amorphous SiO2 film surface with an areal OH density of 4.1/nm², (1-ethyl-1,4-cyclohexadiene)(ethylbenzene)ruthenium adsorbed on a full inhibitor layer of trimethoxy(propyl)silane (bound by Si(nPr)(OMe)3 + H* → SiC5H13O2* + CH4O; 2.8 per nm²), less one molecule per cell,, 1.45 nm² cell | transition-state theory on optB88-vdW//r²SCAN+rVV10 (remark: not checked against measurements; one patch of a glass that a learned potential made; the slab has a lower form; with estimated vibrations) | Arrhenius activation energy E_a,des for desorption of the intact molecule, T = 250 °C 1.23 eV | log10 of the first-order rate constant for molecular desorption in s⁻¹ at 150 °C 4.5 | log10 of the first-order rate constant for molecular desorption in s⁻¹ at 250 °C 7.3 | log10 of the first-order rate constant for molecular desorption in s⁻¹ at 350 °C 9.1
amorphous Si3N4 surface with 4.3 NH2 nm⁻² and 4.3 NH nm⁻², (cyclopentadienyl)trimethoxohafnium adsorbed on a full inhibitor layer of acetic acid (bound by AcOH + NH2* → C2H3O2* + NH3; 4.3 per nm²), less one molecule per cell,, 1.16 nm² cell | transition-state theory on ωB97M-V//r²SCAN+rVV10 (remark: not checked against measurements; one patch of a glass that a learned potential made; the slab has a lower form; with estimated vibrations) | Arrhenius activation energy E_a,des for desorption of the intact molecule, T = 250 °C 1.02 eV | log10 of the first-order rate constant for molecular desorption in s⁻¹ at 150 °C 6.1 | log10 of the first-order rate constant for molecular desorption in s⁻¹ at 250 °C 8.5 | log10 of the first-order rate constant for molecular desorption in s⁻¹ at 350 °C 10.0
amorphous Al2O3 film surface with an areal OH density of 7.2/nm², MoCl5 adsorbed on a full inhibitor layer of trichloro(propyl)silane (bound by Si(nPr)Cl3 + H* → SiC3H7Cl2* + HCl; 2.7 per nm²), 1.11 nm² cell | transition-state theory on rev-vdW-DF2//r²SCAN+rVV10 (remark: not checked against measurements; one patch of a glass that a learned potential made; the slab has a lower form; with estimated vibrations) | Arrhenius activation energy E_a,des for desorption of the intact molecule, T = 400 °C 0.57 eV | log10 of the first-order rate constant for molecular desorption in s⁻¹ at 250 °C 11.0 | log10 of the first-order rate constant for molecular desorption in s⁻¹ at 400 °C 12.3 | log10 of the first-order rate constant for molecular desorption in s⁻¹ at 550 °C 13.1